Computed values

At the HSE06 level, Zn3SeTe2 (C222) (-1.5% biaxial strain in the (001) plane) shows a theoretical Eg^dir of 1.383 eV, a directionally averaged hole effective mass (harmonic mean) of 0.316 m_e, an E_strained − E_unstrained of 3.673 meV atom⁻¹ and a ⟨σ∥⟩ (tension positive) of -1.510 GPa.